r2SCAN predicts that Na₃LiP₄O₁₂ [C2] has a net magnetization of 0.00 μ_B/atom.
r2SCAN predicts that CsCuHfSe3 [Cmcm] has a formation energy per atom of -1.31 eV per atom.